Computed values

| formula | case | method | remark | result |
|---|---|---|---|---|
| polar orthorhombic (Pca21) Hf0.5Zr0.5O2 with La on 6.25% of the cation sites, Ti on 3.12% of the cation sites and compensating vacancies on 1.56% of the O sites | stress-free, one quasi-random Zr15Hf14La2TiO63 cell, uniform polarization reversal with the polar and spacer layers swapping roles | r²SCAN+rVV10 | not checked against measurements | ΔE_sw (switching barrier) 37.8 meV per formula unit; ΔE between final and initial polarization states, E_final − E_initial, with dopants kept on their original sites 2.2 meV per formula unit; spontaneous polarization P_s (half the switched charge along c) 48.2 μC/cm2 |
| polar orthorhombic (Pca21) ZrO2 with Ce on 12.5% of the cation sites, with the dopants filling adjacent cation planes in turn, normal to the polar phase's a axis | stress-free, Zr28Ce4O64 cell, uniform polarization reversal through the tetragonal structure | DFT-PBEsol | not checked against measurements | ΔE_sw (switching barrier) 22.3 meV per formula unit; ΔE between final and initial polarization states, E_final − E_initial, with dopants kept on their original sites -0.1 meV per formula unit; spontaneous polarization P_s (half the switched charge along c) 50.0 μC/cm2 |
| Mg-Ta co-doped wurtzite GaN with 25% Mg and 12.5% Ta on the cation sites | zero stress, single Ga₃₀Mg₁₂Ta₆N₄₈ SQS, homogeneous polarization switching via the nonpolar h-BN-like phase | DFT (r2SCAN) | not checked against measurements | ΔE_sw (switching barrier) 222.2 meV per formula unit; ΔE between final and initial polarization states, E_final − E_initial, with dopants kept on their original sites 1.7 meV per formula unit; spontaneous polarization P_s (half the switched charge along c) 125.1 μC/cm2 |
| La- and Ta-codoped o-HfO₂ (Pca2₁), La at 3.12% and Ta at 3.12% of the cation sublattice | fully relaxed, one Hf₃₀LaTaO₆₄ SQS, uniform switching through the tetragonal P4_2/nmc structure | HSE06 on r²SCAN+rVV10 geometries | not checked against measurements | ΔE_sw (switching barrier) 71.2 meV per formula unit |
| polar orthorhombic (Pca21) HfO₂ with Ba on 9.38% of the cation sites and compensating vacancies on 4.69% of the O sites | zero pressure, single Hf₂₉Ba₃O₆₁ SQS realization, lowest switching path found with all atoms free to move independently, 32 f.u. | DFT-PBEsol | not checked against measurements; a more distorted form of the stress-free polar phase is lower | ΔE_sw (switching barrier) 3.2 meV per formula unit |
| wurtzite GaN alloyed with Sc at 33.3% of the cation sites | (0001) thin film, in-plane biaxial strain +2%, one Ga₃₂Sc₁₆N₄₈ quasirandom supercell, homogeneous ferroelectric switching along the path through the planar h-BN-like configuration | r²SCAN+rVV10 | not checked against measurements | ΔE_sw (switching barrier) 217.4 meV per formula unit; ΔE between final and initial polarization states, E_final − E_initial, with dopants kept on their original sites 0.7 meV per formula unit |
| AlN in the B4 (wurtzite) structure | (0001) film strained biaxially by +3%, single-domain switching through the nonpolar layered hexagonal structure | HSE06 on r²SCAN+rVV10 geometries | not checked against measurements | ΔE_sw (switching barrier) 211.9 meV per formula unit |
| polar orthorhombic (Pca21) Hf₀.₅Zr₀.₅O₂ with Ca on 3.12% of the cation sites and compensating vacancies on 1.56% of the O sites | zero stress, one Zr₁₆Hf₁₅CaO₆₃ SQS supercell, coherent switching, oxygen moving across the cation planes, Pbcm pathway | r²SCAN+rVV10 | not checked against measurements | ΔE_sw (switching barrier) 149.7 meV per formula unit; ΔE between final and initial polarization states, E_final − E_initial, with dopants kept on their original sites 0.8 meV per formula unit; spontaneous polarization P_s (half the switched charge along c) 66.1 μC/cm2 |
| polar orthorhombic (Pca21) ZrO2 with Bi on 12.5% of the cation sites and compensating vacancies on 3.12% of the O sites | stress-free, one quasi-random Zr28Bi4O62 cell, lowest unconstrained path found for polarization reversal in 32 formula units | DFT (r2SCAN) | not checked against measurements | ΔE_sw (switching barrier) 68.2 meV per formula unit |
| Pca2₁ HfO₂ with Ce on 6.25% of cation sites, the dopants filling neighbouring cation planes one after another along b | unclamped Hf₃₀Ce₂O₆₄ supercell, homogeneous polarization inversion that interconverts the polar and nonpolar layers | HSE06 on r²SCAN+rVV10 geometries | not checked against measurements; may be too low, as this method's own top may lie elsewhere; another path to the same state is lower | ΔE_sw (switching barrier) 43.1 meV per formula unit |
| polar orthorhombic (Pca21) Hf₀.₅Zr₀.₅O₂ with Ga on 6.25% of the cation sites and compensating vacancies on 1.56% of the O sites | zero stress, one Hf₁₅Zr₁₅Ga₂O₆₃ SQS supercell, coherent switching, oxygen moving across the cation planes, Pbcm pathway | DFT (LDA) | not checked against measurements | ΔE_sw (switching barrier) 136.1 meV per formula unit; ΔE between final and initial polarization states, E_final − E_initial, with dopants kept on their original sites 7.2 meV per formula unit; spontaneous polarization P_s (half the switched charge along c) 70.5 μC/cm2 |
| wurtzite AlN alloyed with Sc at 8.33% of the cation sites | (0001) thin film, in-plane biaxial strain 0%, one Al₄₄Sc₄N₄₈ quasirandom supercell, homogeneous ferroelectric switching along the path through the planar h-BN-like configuration | DFT-PBEsol | not checked against measurements | ΔE_sw (switching barrier) 338.8 meV per formula unit; ΔE between final and initial polarization states, E_final − E_initial, with dopants kept on their original sites 0.0 meV per formula unit |